Calculated properties

Crystal  Symmetry  Theory  Remark  Energy of mixing from RbI and RbF in the Fm-3m structure [meV/atom]
Rb₄I₃F  Pm-3m  DFT (PBEsol)  doubtful: the cell and its end members may not have kept one structure  140.6